ordered Ge₀.₅Si₀.₅O₂(331) surface in Cmmm, No. 65; r2SCAN; specific surface energy: 1.49 J/m^2
Gd₂Mn₂Ni₅Cu₃ in Cmcm, No. 63; r2SCAN; bulk modulus: 130 GPa
Li3GaH in Pm-3m, spin-orbit: if heavy; r2SCAN; phonon-limited resistivity at 300 K along the most conductive direction (r2SCAN, with any spin-orbit correction): 19.35 μΩ-cm; resistivity along the most resistive direction divided by that along the least resistive (r²SCAN, any spin-orbit correction included): 1.00; phonon-limited resistivity at 77 K from the Ziman formula (r2SCAN, including any spin-orbit correction): 2.96 μΩ-cm; r2SCAN phonon-limited temperature coefficient of resistivity α at 300 K with any correction for spin-orbit coupling: 0.427 % per K; Drude relaxation time at 300 K (r2SCAN, with any spin-orbit correction): 7.2 fs; r2SCAN plasma energy including any spin-orbit correction: 5.91 eV
Sr₁₆Al₈Ta₃Nb₅O₄₈ in P4/mmm, No. 123; HSE06; ΔHf: -3.13 eV/atom
WMo₂O₆ in P4₂/mnm, No. 136; r2SCAN+U; cell volume per atom: 11.9 Å3/atom
CuBe₄ in I4/m, No. 87; r2SCAN; cell volume per atom: 8.6 Å3/atom
Zr₄CN₂Cl₂ in P3̄m1, No. 164; r2SCAN+D4; net spin moment: 0.00 μB/atom
Na2LiCa3Mg3Sb2AsTe3 in P31m; r2SCAN; calculated E_gap: 2.09 eV
Sr₂CdH₄F₂ in I4/mmm, No. 139; G₀W₀@r2SCAN; onset energy of fast electron-initiated impact ionization (G0W0): 6.1 eV; calculated G₀W₀ QP energy gap taken as input to the ionization rates: 3.79 eV; G0W0 onset energy for rapid impact ionization by hot holes: 6.5 eV; G0W0 quasiparticle lifetime of electrons 15 eV above the conduction band minimum: 0.63 fs
VCoGe in Pnma, No. 62; r2SCAN; modulus of rigidity: 97 GPa; E-modulus: 244 GPa
Si2Te3 in C2/c; r2SCAN+rVV10; largest principal value of the r2SCAN BTE lattice thermal conductivity tensor at 300 K: 6.01 W/mK
CaPdCu3Bi in R3m; r2SCAN; cell volume per atom: 16.9 Å3/atom